DFT results

With SevenNet-l3i5+D3(BJ) (machine-learned potential), we obtain for a 2D sheet of Bi$_{2}$Cl$_{2}$IP in Pmn2$_{1}$ (layer count 2) an energy of cleavage of 0.34 J/m2.
Calculations on a neutral Zn vacancy (site 2 of 2) in MgZn2O3 in R3 (24-atom cell) with r2SCAN meta-GGA yield a net spin magnetic moment per cell of 1.986 μ_B and a maximum spin magnetic moment on a single atom of 0.344 μ_B.
With GGA-PBEsol, we obtain for neutral antisite tin on the germanium sublattice (Sn$_{\mathrm{Ge}}$) (site 5 of 9) in Ge$_{9}$Si$_{2}$Sn in P3m1 (36-atom simulation cell) a calculated ε(lowest unoccupied) − ε(highest occupied) of 0.000 eV.
With r2SCAN meta-GGA, we obtain for Al$_{4}$C$_{5}$Zr$_{2}$ in R$\bar{3}$m an electronic density of states near the Fermi level (within about 0.4 eV) of 0.127 states/eV per atom.